formula	symmetry	case	functional	remark	result
CoCu	P-6m2	(11-20) surface, 6.1 Å film	PBEsol	-	average nearest-neighbour interatomic distance 2.356 Å; vertical distance between the film's topmost and bottommost nuclei 4.908 Å; minimum nearest-neighbour distance 2.281 Å
NaCl-type thallium(I) iodide	-	(0 0 1) slab, slab thickness = 3.6 Å	SCAN	doubtful: it includes the strain energy of another functional's geometry	surface energy 0.15 J m⁻²
ordered GaAs0.5Sb0.5	No. 156	(11-20) slab, slab thickness = 4.2 Å	PBE	-	EA 3.72 eV
LiTiO2	No. 141	-	PBEsol	-	formation energy -2.76 eV per atom